Computed values

V2ZnCa3O8 (space group R-3m) / GGA-PBEsol (remark: doubtful: the cell and its end members may not have kept one structure) / ΔH_mix relative to Ca2VO4 (Fd-3m) and Zn2VO4 (Fd-3m) 9.281 meV atom⁻¹